DFT results

We ran DFT (r2SCAN) on an O atom (bonded to 1 In, 1 Ga and 1 Zn; 2.93 Å from the defect) at an O vacancy holding two H (charge 0; as two H on metals; the missing O was bonded to 2 In and 2 Zn; nearest metals In at 2.2 Å, In at 2.2 Å, Zn at 2.4 Å, Zn at 3.1 Å and Zn at 3.1 Å) in amorphous oxide with a metal composition of In:Ga:Zn = 2:1:3 (remark: not checked against measurements; a learned potential made the glass; with the core hole its sign may differ) and found that its O 1s XPS binding energy shift (initial-state approximation) referenced to the mean of all O sites in the defect-free film is -0.38 eV and its initial-state oxygen 1s core-electron binding energy minus that of the same atom without the defect is -0.05 eV.

When an O atom (bonded to 4 Zn; 2.81 Å from the defect) at an O vacancy (charge 0; the missing O was bonded to 1 Ga and 3 Zn; nearest metals Zn at 1.4 Å, Ga at 1.7 Å, Zn at 1.9 Å, Zn at 2.4 Å and Zn at 3.4 Å) in Ga-Zn-O in the amorphous phase (Ga:Zn at. ratio 1:2) is calculated with DFT (r2SCAN) (remark: not checked against measurements; a learned potential made the glass; with the core hole its sign may differ), the O 1s XPS binding energy shift (initial-state approximation) referenced to the mean of all O sites in the defect-free film is -0.12 eV and the initial-state oxygen 1s core-electron binding energy minus that of the same atom without the defect is 0.31 eV.

When an O atom (bonded to 2 Ga and 1 Zn; 3.33 Å from the defect) at an O vacancy holding one H (charge -1; as H on metal; the missing O was bonded to 2 Ga and 1 Zn; nearest metals Ga at 1.4 Å, Zn at 1.8 Å, Ga at 2.2 Å, Ga at 3.1 Å and Ga at 3.2 Å) in amorphous Ga-Zn oxide (Ga:Zn = 2:1) is calculated with DFT (r2SCAN) (remark: not checked against measurements; a learned potential made the glass; metals trap two of the electrons; without the cell's charged background, about 0.2 eV higher per unit of positive charge; with the core hole its sign may differ), the O 1s XPS binding energy shift (initial-state approximation) referenced to the mean of all O sites in the defect-free film is -0.07 eV and the initial-state oxygen 1s core-electron binding energy minus that of the same atom without the defect is -0.09 eV.

We ran DFT (r2SCAN) on an O atom (bonded to 2 Ga and 1 Zn; 1.67 Å from the defect) at interstitial H (charge +1; as a hydroxyl; nearest metals Ga at 2.5 Å, Ga at 2.6 Å, Ga at 2.6 Å, Zn at 2.7 Å and In at 2.8 Å) in amorphous oxide with a metal composition of In:Ga:Zn = 2:3:1 (remark: not checked against measurements; a learned potential made the glass; without the cell's charged background, about 0.2 eV higher per unit of positive charge; with the core hole its sign may differ) and found that its O 1s XPS binding energy shift (initial-state approximation) referenced to the mean of all O sites in the defect-free film is 0.40 eV and its initial-state oxygen 1s core-electron binding energy minus that of the same atom without the defect is 0.46 eV.

We ran DFT (r2SCAN) on an O atom (bonded to 3 Ga; 2.98 Å from the defect) at interstitial H (charge -1; as H on metal; nearest metals Ga at 1.6 Å, Ga at 2.6 Å, Ga at 2.7 Å, Ga at 2.8 Å and Zn at 2.9 Å) in amorphous Ga-Zn oxide (Ga:Zn = 5:1) (remark: not checked against measurements; a learned potential made the glass; usually not the lowest form at this charge; without the cell's charged background, about 0.2 eV higher per unit of positive charge; with the core hole its sign may differ) and found that its O 1s XPS binding energy shift (initial-state approximation) referenced to the mean of all O sites in the defect-free film is -0.08 eV and its initial-state oxygen 1s core-electron binding energy minus that of the same atom without the defect is 0.49 eV.

When an O atom (bonded to 1 Ga and 2 Zn; 3.46 Å from the defect) at an O vacancy holding one H (charge +1; as H on metal; the missing O was bonded to 2 Ga and 2 Zn; nearest metals Ga at 1.8 Å, Ga at 2.1 Å, Zn at 2.4 Å, Zn at 2.4 Å and Zn at 3.5 Å) in amorphous Ga-Zn oxide (Ga:Zn = 1:1) is calculated with DFT (r2SCAN) (remark: not checked against measurements; a learned potential made the glass; without the cell's charged background, about 0.2 eV higher per unit of positive charge; with the core hole its sign may differ), the O 1s XPS binding energy shift (initial-state approximation) referenced to the mean of all O sites in the defect-free film is 0.14 eV and the initial-state oxygen 1s core-electron binding energy minus that of the same atom without the defect is 0.15 eV.

When an O atom (bonded to 1 In, 1 Ga and 2 Zn; 3.38 Å from the defect) at an O vacancy holding one H (charge -1; as H on metal; the missing O was bonded to 1 In, 1 Ga and 1 Zn; nearest metals Ga at 1.6 Å, Zn at 1.7 Å, In at 2.5 Å, Zn at 3.2 Å and Ga at 3.2 Å) in amorphous oxide with a metal composition of In:Ga:Zn = 1:2:1 is calculated with DFT (r2SCAN) (remark: not checked against measurements; a learned potential made the glass; metals trap two of the electrons, and in HSE06 such forms are almost never as stable as charge +1; without the cell's charged background, about 0.2 eV higher per unit of positive charge; with the core hole its sign may differ), the O 1s XPS binding energy shift (initial-state approximation) referenced to the mean of all O sites in the defect-free film is 0.28 eV and the initial-state oxygen 1s core-electron binding energy minus that of the same atom without the defect is 0.11 eV.

When an O atom (bonded to 4 In; 3.54 Å from the defect) at interstitial H (charge -1; as H on metal; nearest metals In at 1.8 Å, In at 2.0 Å, In at 2.1 Å, Ga at 3.2 Å and In at 3.5 Å) in In-Ga-O in the amorphous phase (In:Ga at. ratio 2:1) is calculated with DFT (r2SCAN) (remark: not checked against measurements; a learned potential made the glass; usually not the lowest form at this charge; without the cell's charged background, about 0.2 eV higher per unit of positive charge; with the core hole its sign may differ), the O 1s XPS binding energy shift (initial-state approximation) referenced to the mean of all O sites in the defect-free film is -0.08 eV and the initial-state oxygen 1s core-electron binding energy minus that of the same atom without the defect is -0.04 eV.